Simulation summary

Sn$_{2}$CGe (P3m1) was studied in PBE, where its N(E) within ~0.2 eV of E$_{F}$ equals 0.157 states/eV per atom.
Within PET-MAD-S 1.6 (machine-learned potential), La2Pd3IrSi4 (P4mm) is found to have a formation energy of -1.01 eV per atom.
In the lab, BN (P63/mmc) shows a bulk modulus of 36.5 GPa (hexagonal). h-BN (P63/mmc) was studied in rev-vdW-DF2, where its bulk modulus equals 139 GPa.
InAlO$_{3}$ (Imma) was studied in PBEsol, where its lowest optical phonon frequency at Γ (imaginary shown as negative) equals 15.78 cm⁻¹.